At the rev-vdW-DF2 level, an adlayer of atomic Al on Al-terminated D023-ZrAl3(110) (cell cross-section 1.47 nm^2) (remark: lies above a mixture of thinner and denser layers in rev-vdW-DF2) shows an average Bader charge per adsorbate at a coverage of 10.2 nm⁻² of 0.09 e, a work function for an areal density of 12.2 adsorbates per nm² of 4.38 eV, an average Bader charge per adsorbate at a coverage of 12.2 nm⁻² of 0.05 e, a work function for an areal density of 14.3 adsorbates per nm² of 4.33 eV and an average Bader charge per adsorbate at a coverage of 14.3 nm⁻² of 0.03 e.